Computed values

β-Si3N4 (P63/m), interstitial N, net spin 1 μB at charge -2 and 0 μB at charge -3, in a metastable form at charge -2 by HISS (remark: one charge is never the lowest (negative U); an unsure charge correction; such values missed their lab check) => relaxation energy (charge -2, from the geometry of charge -3) 1.01 eV, Huang Rhys factor (charge -2, from the geometry of charge -3) 15, effective phonon energy (charge -2, along the -2/-3 configuration coordinate) 60 meV, relaxation energy (charge -3, from the geometry of charge -2) 1.06 eV, Huang Rhys factor (charge -3, from the geometry of charge -2) 15, effective phonon energy (charge -3, along the -2/-3 configuration coordinate) 65 meV
monoclinic (P21/c) HfO2 with La on 12.5% of the cation sites, Ce on 6.25% of the cation sites and compensating vacancies on 3.12% of the O sites, stress-free, one quasi-random Hf26La4Ce2O62 cell by r2SCAN+rVV10 => mean static permittivity (at fixed strain) 20.1, lowest principal static permittivity (at fixed strain) 17.2, middle principal static permittivity (at fixed strain) 21.2, highest principal static permittivity (at fixed strain) 22.1
the reaction Mo(CH3C(CH2)(CH3)N)* → Mo* + CH3C(CH2)(CH3)N* on Si-terminated Mo5Si3(110) by RPBE//rev-vdW-DF2 (remark: this method puts whole depositions too far uphill) => reaction energy (each species adsorbed separately) 0.44 eV
surface reaction SiFI2* → SiI2* + F* on the Si-terminated IrSi(011) surface (axes b < a < c) by RPBE//rev-vdW-DF2 => activation barrier from the adsorbed reactant 0.54 eV
amorphous In-Ga-Zn oxide (In:Ga:Zn = 3:1:2), In atom (bonded to 5 O; 3.95 Å from the defect) at interstitial H (charge -1; as a hydroxyl; nearest metals Ga at 2.5 Å, In at 2.8 Å, Zn at 2.8 Å, Zn at 3.2 Å and Ga at 3.3 Å) by DFT (r2SCAN) (remark: such values missed their lab check, which had only other elements; a learned potential made the glass; it may ionize in a larger cell; metals trap two of the electrons, and in HSE06 such forms are almost never as stable as charge +1) => quadrupole coupling C_Q of ¹¹⁵In 166 MHz, field-gradient asymmetry η 0.24
Al(CH3)Cl2 adspecies on the Al termination of Al3Ta(110) by detailed balance with unit sticking on RPBE//rev-vdW-DF2 (remark: the same calculation in rev-vdW-DF2 missed its lab check on binding energies) => log10 of the desorption rate constant in s⁻¹ (200 °C) 5.5, log10 of the desorption rate constant in s⁻¹ (300 °C) 7.5, log10 of the desorption rate constant in s⁻¹ (400 °C) 8.9
gas-phase dissociative electron attachment e⁻ + Ru(allyl)Cl(CO)2 → Ru(allyl)(CO)2 + Cl⁻ by B2GP-PLYP-D3(BJ)//ωB97X-D3(BJ) (remark: not checked against measurements) => thermochemical threshold energy at 0 K -0.34 eV
monoclinic ZrO2 (P21/c), Sb on Zr's site, charge +1 by PBEsol (partly with r2SCAN force constants) + T-matrix (remark: not checked against measurements; the defect's scattering is probably a little low; a weak resonance can come from the cell's size; the host's anharmonic force constants fit less well than usual) => resonant phonon-scattering frequency 2.0 THz
amorphous InGaZnO4, O atom (bonded to 2 Ga and 2 Zn; 3.77 Å from the defect) at an O vacancy (charge 0; the missing O was bonded to 1 In, 1 Ga and 1 Zn; nearest metals Ga at 1.8 Å, In at 2.1 Å, Zn at 2.4 Å, Ga at 2.8 Å and Ga at 3.2 Å) by DFT (r2SCAN) (remark: not checked against measurements; a learned potential made the glass; it may ionize in a larger cell; with the core hole its sign may differ) => initial-state O 1s binding-energy shift (relative to its element's mean in the defect-free film) -0.13 eV, initial-state O 1s binding-energy shift (relative to the same atom without the defect) 0.02 eV
amorphous phase of Al2O3, one Ar atom, at the top of the barrier for crossing a ring of 5 Al and 5 O at one periodic cell's bottleneck, centred 1.87 Å from the nearest atom of the undisturbed structure, closest gas–glass contact Ar–O 2.41 Å by r2SCAN+rVV10 (remark: a learned potential made the glass; bonds of the glass change) => Bader charge of Ar -0.09 e, largest displacement of an atom of the glass 0.86 Å, strain energy of the glass 2.19 eV, strain energy that stays once the gas is removed 0.27 eV
the gas-phase dissociative ionization e⁻ + MoOF4 → MoOF3 + F⁺ + 2 e⁻ by CCSD(T)//ωB97X-D3(BJ) (remark: not checked against measurements; some of this molecule's thresholds have a large triples correction) => thermochemical threshold energy at 0 K 21.73 eV
monoclinic (P21/c) ZrO2 with Ba on 3.12% of the cation sites and compensating vacancies on 1.56% of the O sites, stress-free, one quasi-random Zr31BaO63 cell by r2SCAN+rVV10 => mean Born effective charge of Ba 2.90 e, mean Born effective charge of Zr 5.29 e, mean Born effective charge of O -2.65 e
wet chemical oxidation of the Ge-Si bond in SiGe (cluster model Ge(SiH3)(OH)2-SiH3) by aqueous H2O2, no further explicit waters, etchant at 1 mol/L, one-step oxidation by DLPNO-CCSD(T)/CBS//B3LYP-D4 plus ωB97M-V/SMD solvation (remark: this method missed its lab check) => Gibbs energy of the reactant complex relative to the separated reactants (25 °C) 19.6 kJ/mol, Gibbs energy of the transition state relative to the separated reactants (Ge-O forms, Si-O forms, Ge-Si breaks, O-O breaks and H transfer, 25 °C) 135.4 kJ/mol, Gibbs energy of the product complex relative to the separated reactants (25 °C) -456.2 kJ/mol
clean Si(001)-2×1, calculated in a cell of four dimers, neutral Ge atom on Si's site, cell area 1.18 nm² by HSE06-D3(BJ)//r2SCAN+rVV10 (remark: its k-points omit Γ, so the gap may be too wide) => calculated gap of the thin slab with its surface states (with Ge in the top atomic layer) 0.79 eV, highest occupied level of the slab (with Ge in the top atomic layer, relative to vacuum) -5.43 eV, lowest unoccupied level of the slab (with Ge in the top atomic layer, relative to vacuum) -4.64 eV, calculated gap of the thin slab with its surface states (with Ge in the second atomic layer) 0.83 eV, highest occupied level of the slab (with Ge in the second atomic layer, relative to vacuum) -5.49 eV, lowest unoccupied level of the slab (with Ge in the second atomic layer, relative to vacuum) -4.66 eV
CHCHC/Ru(0001) by RPBE//rev-vdW-DF2 (remark: the same calculation in rev-vdW-DF2 missed its lab check) => formation energy (against CH4(g) and H2(g)) 3.69 eV
gaseous SbCl2(NHMe), name: dichloro(methylamido)antimony by CCSD(T)//ωB97X-D3(BJ) (remark: not checked against measurements) => vertical ionization energy 9.54 eV, adiabatic electron affinity 1.50 eV, anion vertical detachment energy 2.75 eV